Relaxed structures from a DFT study of interstitial C near the interface of SiO2 on 4H-SiC(1-100)

They can include metastable forms and reference structures, such as a clean host or a free molecule. Learned potentials proposed many of the starting structures, and made any amorphous part.

A periodic cell (C81H4O69Si112, charge -2), relaxed in r2SCAN:
266
Lattice="12.3112 0 0 0 10.0772 0 -0.1149 0.7693 25.09" pbc="T T T"
C 4.6 7.19 0.143
Si 7.62 5.201 0.163
Si 4.518 5.266 0.151
C 7.778 7.104 0.154
C 1.493 7.181 0.244
H 3.033 10.032 0.169
Si 10.753 5.159 0.325
Si 1.479 5.288 0.313
C 10.748 7.057 0.332
C 6.074 4.591 1.039
Si 6.17 7.782 1.026
Si 6.094 2.708 1.133
Si 3.026 2.784 1.144
C 9.152 4.562 1.107
Si 3.057 7.766 1.127
Si 9.182 2.718 1.217
Si 12.29 2.66 1.154
C 12.295 4.546 1.173
C 3.034 4.676 1.184
Si 9.22 7.777 1.165
Si 12.281 7.766 1.175
C 3.042 9.637 1.194
C 12.231 9.647 1.182
C 6.164 9.667 1.15
C 9.192 9.672 1.165
Si 1.494 0.202 2.036
Si 4.593 0.213 2.019
C 1.52 2.095 2.039
C 4.555 2.112 2.013
Si 7.664 0.203 2.079
Si 10.72 0.199 2.087
C 7.631 2.102 2.063
C 10.738 2.095 2.068
C 6.156 7.131 2.834
Si 6.113 5.232 2.86
Si 9.179 5.229 2.897
Si 12.283 5.213 2.943
Si 3.046 5.261 2.944
C 3.059 7.147 2.916
C 9.213 7.125 2.925
C 12.287 7.113 2.937
Si 1.508 2.719 3.823
Si 4.571 2.722 3.803
Si 7.649 2.722 3.828
Si 10.737 2.717 3.832
C 1.511 4.608 3.839
C 4.589 4.613 3.802
C 7.645 4.609 3.79
C 10.725 4.605 3.811
Si 7.669 7.748 3.796
Si 10.749 7.745 3.827
Si 1.515 7.757 3.82
Si 4.61 7.764 3.775
C 1.499 9.645 3.817
C 7.669 9.637 3.837
C 10.735 9.634 3.846
C 4.596 9.652 3.8
Si 3.048 0.196 4.695
Si 6.125 0.198 4.705
Si 9.202 0.195 4.729
Si 12.278 0.196 4.719
C 3.041 2.092 4.7
C 6.11 2.092 4.692
C 9.196 2.092 4.715
C 12.274 2.094 4.711
Si 1.506 5.234 5.615
Si 4.591 5.239 5.582
Si 7.66 5.234 5.578
Si 10.737 5.238 5.594
C 1.515 7.13 5.605
C 4.605 7.135 5.566
C 7.673 7.129 5.578
C 10.748 7.129 5.602
Si 3.037 2.719 6.472
Si 6.123 2.717 6.461
Si 9.202 2.719 6.49
Si 12.273 2.721 6.485
C 3.054 4.608 6.493
C 6.122 4.604 6.463
C 9.204 4.608 6.479
C 12.267 4.609 6.497
Si -0.03 7.755 6.5
Si 3.065 7.753 6.481
Si 6.139 7.757 6.471
Si 9.209 7.756 6.489
C -0.03 9.643 6.494
C 3.049 9.642 6.475
C 6.133 9.644 6.477
C 9.212 9.644 6.5
C 4.584 2.09 7.33
C 1.493 2.092 7.362
C 7.66 2.091 7.358
C 10.745 2.101 7.397
Si 1.508 10.274 7.373
Si 4.591 10.27 7.356
Si 7.671 10.274 7.374
Si 10.75 10.277 7.396
Si 6.123 5.238 8.233
C 6.151 7.129 8.245
Si 3.058 5.236 8.281
Si 9.212 5.242 8.262
Si 12.261 5.239 8.283
C -0.036 7.132 8.288
C 3.07 7.13 8.269
C 9.212 7.135 8.269
Si 1.486 2.71 9.133
Si 4.591 2.717 9.086
Si 7.661 2.72 9.128
C 7.658 4.609 9.096
C 4.601 9.628 9.124
C 7.683 9.645 9.147
Si 10.749 2.727 9.19
C 1.491 4.601 9.153
C 4.608 4.606 9.167
C 10.728 4.618 9.214
Si 4.631 7.744 9.152
Si 1.519 7.755 9.153
Si 7.679 7.76 9.167
Si 10.73 7.762 9.192
C 1.508 9.641 9.152
C 10.759 9.651 9.175
C 3.05 2.058 9.92
C 6.106 2.08 9.962
C 9.194 2.092 10.023
Si 3.065 10.237 10.014
Si 6.133 10.273 10.005
C -0.017 2.111 10.11
Si -0.016 10.283 10.082
Si 9.218 10.283 10.053
Si 7.649 5.251 10.846
Si 1.484 5.246 10.925
C 1.525 7.137 10.93
C 4.679 7.126 10.944
Si 4.651 5.231 10.985
Si 10.719 5.272 11.026
C 7.685 7.146 10.955
C 10.71 7.164 11.004
Si 3.037 2.708 11.622
Si 6.064 2.684 11.717
Si 9.21 2.698 11.797
C 3.035 4.596 11.75
C 6.207 4.556 11.843
C 9.121 4.575 11.777
Si 3.119 7.706 11.778
Si -0.026 7.777 11.807
C 3.082 9.578 11.796
C 6.146 9.691 11.772
C 9.226 9.707 11.836
Si -0.018 2.765 11.933
C -0.046 4.663 11.939
Si 6.194 7.818 11.888
Si 9.17 7.831 11.925
C -0.007 9.638 11.869
C 4.513 2.099 12.607
C 7.606 2.13 12.624
C 1.608 2.051 12.653
C 10.734 2.096 12.715
Si 1.574 10.222 12.697
Si 4.6 10.284 12.662
Si 7.66 10.34 12.691
Si 10.771 10.297 12.781
O 8.688 4.971 13.145
O 3.281 6.928 13.231
O -0.056 7.124 13.309
Si 7.142 4.465 13.506
Si 2.985 5.338 13.46
O 6.415 7.557 13.511
O 8.969 7.605 13.549
Si 0.074 5.529 13.633
H 10.668 2.474 13.746
O 7.312 2.854 13.875
O 2.109 2.523 13.956
Si 3.751 2.769 14.15
H 4.631 9.825 14.065
O 1.558 5.255 14.2
O 1.753 9.706 14.223
O 7.637 9.779 14.209
O 3.974 4.395 14.348
O 10.881 9.811 14.323
Si 7.683 8.148 14.485
O 6.522 5.127 14.793
O 11.386 5.144 14.833
O 4.165 2.057 15.513
O 2.809 7.707 15.732
Si 1.769 8.966 15.666
O 0.25 8.483 15.938
Si 11.169 9.341 15.864
O 7.638 7.923 16.054
O 11.042 3.082 16.361
Si 11.349 4.674 16.39
Si 6.119 5.118 16.357
O 9.926 8.543 16.426
O 5.076 6.35 16.509
O 11.473 0.585 16.73
Si 3.985 7.472 16.844
O 2.281 10.048 16.771
Si 4.206 2.79 16.961
O 5.495 3.739 16.956
O 7.528 5.12 17.071
O 4.606 8.966 17.133
O 2.978 3.815 17.19
O 0.479 4.871 17.154
O 10.182 5.427 17.179
Si 11.675 1.999 17.396
O 0.94 2.331 17.6
Si 8.677 8.547 17.584
Si 3.574 10.08 17.761
Si 1.513 3.822 17.858
O 4.178 1.503 17.961
Si 8.772 5.52 17.982
O 7.437 9.729 17.985
O 3.206 7.035 18.208
O 8.536 7.058 18.363
O 11.035 2.245 18.843
C 9.76 9.3 18.972
O 8.786 4.381 19.154
O 3.156 9.497 19.227
O 1.713 4.12 19.433
Si 7.575 10.478 19.445
Si 3.352 7.908 19.567
O 9.176 10.483 19.613
O 7.369 2.049 19.79
O 4.86 7.675 20.081
Si 8.374 3.292 20.297
O 11.918 7.963 20.299
Si 11.113 2.03 20.449
Si 10.761 9.126 20.419
O 6.761 9.504 20.523
O 2.236 7.398 20.593
O 11.482 10.578 20.827
Si 1.104 4.134 20.932
O 9.712 2.667 20.991
Si 6.072 8.116 21.049
O 0.012 2.956 21.081
Si 0.725 7.177 21.129
O 0.425 5.588 21.165
O 7.024 6.816 21.248
O 7.721 4.257 21.465
O 9.78 8.856 21.747
O 2.356 3.943 22.002
Si 7.801 5.717 22.166
O 9.274 6.39 22.418
O 5.395 8.287 22.508
O 0.673 7.793 22.616
Si 9.429 7.926 22.98
O 2.909 9.019 23.136
Si 2.71 4.436 23.5
Si 1.385 8.778 23.646
Si 4.447 8.932 23.609
O 4.057 5.372 23.744
O 7.247 5.526 23.698
O 0.724 10.281 23.661
O 4.974 10.488 23.722
O 8.042 8.29 23.847
O 7.635 0.924 23.851
O 10.477 0.89 23.866
O 1.446 5.376 23.921
H 10.725 5.489 24.016
O 10.678 8.173 24.01
Si 11.965 1.038 24.546
Si 6.163 1.128 24.546
Si 9.061 1.226 24.584
O 2.853 3.218 24.602
O 5.942 2.736 24.745
O -0.097 2.656 24.766
O 9.072 2.847 24.807

A periodic cell (C81H4O69Si112, charge -2), relaxed in r2SCAN:
266
Lattice="12.3112 0 0 0 10.0772 0 -0.1149 0.7693 25.09" pbc="T T T"
C 4.619 7.197 0.137
Si 7.632 5.184 0.195
Si 4.542 5.278 0.175
C 7.77 7.082 0.204
C 1.495 7.187 0.217
H 3.038 10.045 0.169
Si 10.758 5.153 0.341
Si 1.492 5.293 0.305
C 10.751 7.05 0.359
Si 6.1 2.703 1.146
Si 3.036 2.79 1.143
C 6.083 4.584 1.052
C 9.163 4.553 1.122
Si 3.063 7.771 1.116
Si 6.174 7.781 1.052
Si 9.191 2.712 1.234
Si 12.298 2.664 1.165
C -0.002 4.546 1.166
C 3.045 4.683 1.18
Si 9.223 7.77 1.195
Si 12.291 7.769 1.178
C 3.048 9.642 1.191
C 12.239 9.648 1.191
C 6.172 9.665 1.159
C 9.198 9.666 1.179
Si 1.504 0.204 2.044
Si 4.597 0.212 2.026
C 1.529 2.099 2.041
C 4.558 2.111 2.017
Si 7.67 0.201 2.094
Si 10.729 0.196 2.1
C 7.637 2.099 2.076
C 10.746 2.092 2.078
C 6.16 7.13 2.846
Si 6.126 5.233 2.87
Si 9.185 5.227 2.909
Si 12.296 5.215 2.943
Si 3.053 5.265 2.944
C -0.013 7.113 2.934
C 3.066 7.15 2.905
C 9.222 7.12 2.942
Si 1.514 2.722 3.832
Si 4.574 2.723 3.81
Si 7.653 2.722 3.844
Si 10.742 2.718 3.843
C 1.52 4.61 3.837
C 4.595 4.614 3.804
C 7.652 4.607 3.798
C 10.737 4.605 3.814
Si 7.676 7.748 3.806
Si 10.761 7.745 3.833
Si 1.525 7.758 3.818
Si 4.613 7.766 3.777
C 1.506 9.646 3.819
C 7.674 9.636 3.845
C 4.6 9.651 3.802
C 10.743 9.632 3.853
Si 3.054 0.197 4.7
Si 6.128 0.199 4.71
Si 9.21 0.195 4.736
Si 12.285 0.197 4.724
C 3.044 2.091 4.706
C 6.11 2.091 4.698
C 9.2 2.091 4.723
C 12.279 2.094 4.716
Si 1.513 5.229 5.616
Si 4.596 5.24 5.587
Si 7.667 5.23 5.585
Si 10.747 5.238 5.601
C 1.524 7.128 5.601
C 4.609 7.134 5.564
C 7.681 7.126 5.583
C 10.759 7.127 5.604
Si 3.037 2.721 6.475
Si 6.126 2.719 6.464
Si 9.204 2.721 6.494
Si 12.278 2.722 6.489
C 3.06 4.608 6.496
C 6.128 4.603 6.467
C 9.213 4.607 6.485
C 12.276 4.608 6.502
Si -0.019 7.755 6.499
Si 3.069 7.755 6.477
Si 6.145 7.758 6.468
Si 9.219 7.757 6.487
C -0.023 9.643 6.498
C 3.053 9.643 6.478
C 6.137 9.645 6.479
C 9.219 9.644 6.504
C 4.585 2.091 7.336
C 1.494 2.091 7.369
C 7.66 2.09 7.363
C 10.747 2.101 7.404
Si 1.513 10.272 7.377
Si 4.593 10.271 7.354
Si 7.677 10.273 7.372
Si 10.755 10.278 7.396
Si 6.127 5.239 8.232
C 6.157 7.129 8.241
Si 3.067 5.238 8.277
Si 9.224 5.243 8.261
Si 12.268 5.241 8.281
C -0.026 7.13 8.287
C 3.073 7.13 8.265
C 9.224 7.134 8.266
Si 1.488 2.71 9.135
Si 4.593 2.718 9.089
Si 7.664 2.72 9.127
C 7.665 4.609 9.101
Si 4.632 7.746 9.134
Si 1.525 7.757 9.149
Si 7.687 7.763 9.145
C 4.605 9.629 9.124
C 7.69 9.645 9.148
Si 10.753 2.727 9.193
C 1.499 4.601 9.156
C 4.616 4.604 9.171
C 10.737 4.617 9.22
Si 10.742 7.763 9.181
C 1.511 9.641 9.161
C 10.767 9.651 9.18
C 3.051 2.058 9.922
C 6.109 2.082 9.966
C 9.195 2.093 10.028
Si 3.067 10.239 10.013
Si 6.139 10.276 9.995
Si 9.223 10.287 10.048
C -0.015 2.111 10.117
Si -0.012 10.284 10.089
Si 7.656 5.249 10.845
Si 1.493 5.247 10.921
C 1.53 7.138 10.934
C 4.673 7.122 10.925
C 7.692 7.147 10.937
Si 4.655 5.226 10.98
Si 10.728 5.267 11.024
C 10.722 7.162 10.999
Si 3.042 2.711 11.614
Si 6.066 2.69 11.712
Si 9.212 2.7 11.794
C 3.042 4.599 11.753
C 9.128 4.577 11.783
Si 3.122 7.707 11.776
Si -0.02 7.776 11.812
Si 6.18 7.813 11.824
C 3.086 9.578 11.802
C 6.147 9.685 11.764
C 9.232 9.705 11.841
Si -0.012 2.766 11.928
C 6.216 4.564 11.864
C -0.035 4.662 11.941
Si 9.183 7.829 11.881
C -0.009 9.638 11.891
C 4.519 2.098 12.599
C 7.606 2.127 12.629
C 1.615 2.057 12.654
C 10.736 2.103 12.718
Si 1.577 10.23 12.694
Si 4.603 10.284 12.655
Si 7.656 10.341 12.666
Si 10.768 10.307 12.79
O 8.707 4.952 13.162
O 3.296 6.935 13.236
O -0.057 7.116 13.319
Si 7.161 4.455 13.523
Si 3 5.343 13.455
O 6.38 7.504 13.458
O 8.97 7.578 13.521
Si 0.095 5.519 13.625
H 10.667 2.49 13.744
O 7.312 2.843 13.889
O 2.123 2.533 13.959
Si 3.767 2.778 14.128
H 4.649 9.833 14.063
O 1.577 5.26 14.209
O 1.738 9.728 14.232
O 7.611 9.739 14.188
O 4.01 4.405 14.337
Si 7.644 8.109 14.337
O 10.824 9.871 14.369
O 11.405 5.108 14.826
O 6.653 5.118 14.875
O 4.199 2.069 15.493
Si 1.724 8.995 15.669
O 2.745 7.725 15.752
O 7.585 7.84 15.934
O 0.193 8.534 15.935
Si 11.153 9.435 15.901
Si 11.331 4.714 16.394
Si 6.095 5.156 16.386
O 5.042 6.392 16.431
O 11.001 3.127 16.483
O 9.863 8.743 16.539
O 11.48 0.634 16.82
Si 3.954 7.505 16.822
O 2.242 10.078 16.776
Si 4.189 2.821 16.925
O 5.482 3.771 16.97
O 2.952 3.851 17.089
O 10.097 5.495 17.07
O 4.588 9.007 17.086
O 0.447 4.928 17.175
Si 8.448 8.409 17.231
O 7.394 5.294 17.29
Si 11.684 2.051 17.485
O 0.936 2.412 17.692
Si 3.553 10.12 17.738
Si 1.534 3.912 17.847
O 4.144 1.548 17.941
Si 8.784 5.598 18.009
O 7.714 9.697 17.956
O 3.251 7.062 18.219
O 8.626 7.203 18.332
O 11.68 7.809 18.765
O 11.05 2.193 18.955
O 8.895 4.446 19.163
O 3.174 9.535 19.209
O 1.851 4.257 19.392
Si 7.968 10.306 19.481
Si 3.415 7.956 19.565
O 9.534 9.953 19.613
O 7.831 1.894 19.753
O 4.956 7.779 20.008
C 11.786 8.112 19.989
Si 8.542 3.323 20.31
O 6.997 9.422 20.485
Si 11.263 2.196 20.564
O 2.342 7.442 20.629
Si 10.627 9.428 20.692
Si 1.278 4.267 20.907
Si 0.764 7.279 21.05
Si 6.148 8.121 21.037
O 11.469 0.695 21.112
O 9.887 2.865 21.093
O 0.22 3.058 21.055
O 0.528 5.669 21.155
O 7.004 6.757 21.241
O 7.756 4.236 21.432
O 9.633 8.992 21.908
O 2.512 4.041 21.969
Si 7.816 5.694 22.174
O 9.27 6.433 22.374
O 0.619 7.961 22.512
O 5.431 8.353 22.46
Si 9.384 7.922 23.057
O 2.931 9.008 23.124
Si 2.776 4.48 23.505
Si 1.395 8.811 23.628
Si 4.472 8.939 23.601
O 7.298 5.502 23.709
O 0.765 10.327 23.684
O 4.987 10.498 23.724
O 4.119 5.403 23.754
O 7.65 0.917 23.857
O 10.492 0.89 23.891
O 1.491 5.408 23.895
O 8 8.262 23.892
H 10.707 5.511 24.02
O 10.663 8.16 24.032
Si 6.177 1.126 24.561
Si 11.981 1.052 24.569
Si 9.071 1.22 24.608
O 2.877 3.244 24.59
O -0.091 2.67 24.771
O 5.96 2.735 24.753
O 9.077 2.842 24.82

A periodic cell (C81H4O69Si112, charge -2), relaxed in r2SCAN:
266
Lattice="12.3112 0 0 0 10.0772 0 -0.1149 0.7693 25.09" pbc="T T T"
Si 7.631 5.18 0.188
Si 4.532 5.273 0.177
C 7.766 7.08 0.23
C 4.611 7.189 0.176
H 3.044 10.024 0.182
Si 1.487 5.29 0.333
C 1.504 7.18 0.274
Si 10.757 5.148 0.355
C 10.752 7.04 0.393
Si 6.103 2.697 1.143
Si 3.036 2.783 1.136
C 9.16 4.549 1.133
C 6.082 4.578 1.052
Si 6.171 7.774 1.072
Si 9.192 2.707 1.235
Si 12.303 2.655 1.168
C -0.006 4.538 1.186
C 3.044 4.674 1.195
Si 3.067 7.763 1.153
Si 9.222 7.764 1.217
Si 12.291 7.763 1.205
C 3.053 9.633 1.208
C 12.243 9.642 1.206
C 6.174 9.659 1.168
C 9.2 9.66 1.188
Si 4.602 0.209 2.031
C 1.535 2.091 2.043
C 4.56 2.106 2.014
Si 1.507 0.198 2.051
Si 7.673 0.195 2.097
Si 10.73 0.192 2.104
C 7.639 2.092 2.076
C 10.75 2.086 2.079
Si 6.123 5.223 2.876
Si 9.186 5.22 2.919
C 3.067 7.142 2.936
C 6.158 7.122 2.866
Si 12.293 5.207 2.958
Si 3.054 5.255 2.956
C 9.219 7.115 2.964
C 12.296 7.107 2.96
Si 1.52 2.716 3.829
Si 4.578 2.716 3.805
Si 7.657 2.716 3.839
Si 10.747 2.711 3.84
C 1.521 4.603 3.848
C 4.597 4.606 3.811
C 7.652 4.601 3.804
C 10.735 4.598 3.823
Si 7.673 7.742 3.821
Si 10.759 7.739 3.849
Si 1.524 7.752 3.837
Si 4.616 7.758 3.796
C 1.51 9.64 3.828
C 4.604 9.646 3.81
C 7.676 9.63 3.851
C 10.744 9.628 3.86
Si -0.022 0.191 4.727
Si 3.058 0.193 4.703
Si 6.133 0.193 4.714
Si 9.21 0.191 4.738
C 3.051 2.087 4.704
C 6.116 2.086 4.696
C 9.205 2.086 4.72
C 12.285 2.089 4.714
Si 1.515 5.227 5.622
Si 4.598 5.235 5.591
Si 7.667 5.227 5.59
Si 10.746 5.234 5.605
C 1.524 7.125 5.618
C 4.61 7.13 5.58
C 7.678 7.123 5.597
C 10.757 7.123 5.618
Si -0.027 2.718 6.486
Si 3.045 2.716 6.473
Si 6.131 2.714 6.462
Si 9.209 2.716 6.492
C 3.062 4.604 6.498
C 6.128 4.599 6.469
C 9.213 4.603 6.485
C 12.276 4.605 6.503
Si 3.072 7.749 6.491
Si -0.021 7.751 6.51
Si 6.143 7.753 6.481
Si 9.217 7.752 6.498
C -0.021 9.638 6.499
C 3.059 9.638 6.48
C 6.14 9.64 6.483
C 9.22 9.64 6.505
C 4.592 2.087 7.33
C 1.502 2.088 7.359
C 7.667 2.088 7.356
C 10.753 2.098 7.394
Si 1.518 10.271 7.372
Si 4.599 10.267 7.359
Si 7.677 10.273 7.374
Si 10.758 10.274 7.395
Si 6.128 5.235 8.237
C 6.156 7.125 8.249
Si 3.067 5.232 8.283
Si 9.22 5.239 8.264
Si 12.268 5.236 8.286
C -0.027 7.128 8.294
C 3.075 7.126 8.275
C 9.22 7.131 8.273
Si 1.495 2.708 9.127
Si 4.599 2.715 9.085
Si 7.667 2.718 9.123
C 7.664 4.606 9.097
C 1.52 9.637 9.146
C 4.609 9.625 9.125
C 7.689 9.643 9.144
Si 10.757 2.724 9.185
C 1.499 4.598 9.152
C 4.615 4.602 9.17
C 10.735 4.614 9.214
Si 4.635 7.742 9.152
Si 1.527 7.752 9.157
Si 7.685 7.758 9.161
Si 10.739 7.76 9.188
C 10.767 9.649 9.17
C 3.057 2.055 9.915
C 6.114 2.079 9.959
C 9.2 2.091 10.015
Si 3.073 10.235 10.011
Si 6.141 10.273 10
Si 9.225 10.283 10.043
C -0.007 2.108 10.099
Si -0.003 10.28 10.067
Si 7.653 5.251 10.844
Si 1.493 5.246 10.921
C 1.532 7.134 10.934
C 4.682 7.123 10.94
C 7.689 7.146 10.942
Si 4.657 5.228 10.985
Si 10.725 5.269 11.022
C 10.718 7.161 10.996
Si 3.044 2.706 11.614
Si 6.072 2.685 11.712
C 3.04 4.594 11.748
Si 9.213 2.703 11.785
C 6.214 4.557 11.847
C 9.124 4.578 11.774
Si 3.124 7.705 11.779
Si -0.021 7.772 11.807
C 0.007 9.634 11.844
C 3.09 9.576 11.794
C 6.154 9.689 11.766
C 9.234 9.706 11.824
Si -0.008 2.767 11.916
C -0.036 4.661 11.927
Si 6.195 7.816 11.864
Si 9.179 7.829 11.897
C 1.613 2.05 12.645
C 4.52 2.097 12.595
C 7.612 2.128 12.623
C 10.74 2.106 12.684
Si 1.578 10.22 12.689
Si 4.607 10.283 12.656
Si 7.669 10.338 12.681
Si 10.791 10.313 12.733
O 8.697 4.956 13.148
O 3.29 6.928 13.232
O 12.243 7.11 13.309
Si 7.15 4.46 13.512
Si 2.99 5.338 13.457
O 6.41 7.537 13.485
O 8.971 7.582 13.514
Si 0.079 5.513 13.623
H 10.678 2.459 13.723
O 2.116 2.525 13.947
O 7.313 2.848 13.876
Si 3.76 2.77 14.132
H 4.642 9.826 14.06
O 1.563 5.256 14.197
O 1.75 9.695 14.212
O 7.645 9.756 14.194
O 3.988 4.396 14.337
O 10.979 9.882 14.27
Si 7.684 8.123 14.426
O 6.558 5.131 14.812
O 11.388 5.072 14.806
O 4.183 2.054 15.489
O 2.796 7.708 15.734
Si 1.755 8.965 15.659
Si 11.165 9.353 15.799
O 0.234 8.476 15.928
O 7.567 7.862 15.998
O 9.824 8.546 16.085
O 11.016 3.068 16.445
Si 11.336 4.655 16.377
Si 6.114 5.133 16.365
O 5.059 6.359 16.506
O 11.494 0.576 16.702
Si 3.976 7.49 16.844
O 2.272 10.058 16.755
Si 4.199 2.805 16.927
O 5.484 3.752 16.944
O 2.961 3.826 17.119
O 0.466 4.886 17.126
O 7.491 5.136 17.138
O 10.162 5.439 17.121
O 4.604 8.986 17.109
Si 8.624 8.483 17.309
Si 11.688 1.964 17.429
O 0.938 2.363 17.652
Si 3.577 10.109 17.732
Si 1.521 3.864 17.832
O 4.164 1.533 17.938
O 7.516 9.656 17.929
Si 8.784 5.534 17.98
O 3.2 7.077 18.217
O 8.578 7.098 18.288
O 9.902 9.183 18.27
O 11.074 2.08 18.911
O 8.851 4.376 19.145
O 3.171 9.557 19.206
O 1.775 4.253 19.383
C 9.532 9.659 19.487
Si 7.823 10.243 19.459
Si 3.304 7.972 19.566
O 7.693 1.872 19.795
O 4.765 7.682 20.168
Si 8.486 3.256 20.293
Si 11.237 2.109 20.524
O 2.085 7.568 20.517
O 11.722 8.133 20.482
O 6.776 9.424 20.498
Si 10.681 9.376 20.782
Si 1.173 4.286 20.883
O 9.84 2.74 21.04
O 0.133 3.07 21.034
O 0.397 5.696 21.098
Si 0.623 7.3 21.14
Si 6.05 8.082 21.063
O 11.573 10.722 21.131
O 6.95 6.734 21.233
O 7.793 4.231 21.45
O 2.413 4.096 21.96
O 9.666 9.104 22.038
Si 7.811 5.702 22.15
O 9.243 6.495 22.364
O 5.442 8.277 22.552
O 0.668 7.808 22.665
Si 9.367 7.959 23.087
O 2.933 8.99 23.153
Si 2.733 4.49 23.497
Si 4.472 8.92 23.635
O 7.315 5.511 23.707
Si 1.412 8.779 23.684
O 0.763 10.287 23.703
O 4.984 10.482 23.741
O 4.081 5.412 23.757
O 7.652 0.915 23.869
O 10.502 0.893 23.912
O 1.454 5.401 23.93
O 7.99 8.285 23.94
H 10.701 5.508 24.034
O 10.653 8.147 24.073
Si 11.99 1.039 24.576
Si 6.178 1.117 24.562
Si 9.075 1.216 24.609
O 2.866 3.249 24.581
O -0.073 2.657 24.779
O 5.957 2.726 24.755
O 9.079 2.839 24.824
